DFT results

| Crystal | Case | Functional | Remark | Isotropic ²⁹Si hyperfine coupling a [MHz] | Axial ²⁹Si hyperfine coupling b (A∥ = a + 2b) [MHz] |
|---|---|---|---|---|---|
| Si | platinum–fluorine complex (Pt$_{\mathrm{Si}}$–F$_{\mathrm{i}}$), charge 0, spin 1/2, about Cs symmetry, nucleus: Si with 4 Si at 2.34 to 2.37 Å, 4.02 Å from the atom with the most spin, mean of 2 alike | PBEsol on HSE06 geometries | not a gapped ground state in this method; sensitive to the k-mesh; the isotropic part lacks core polarization | -10.4 | -2.42 |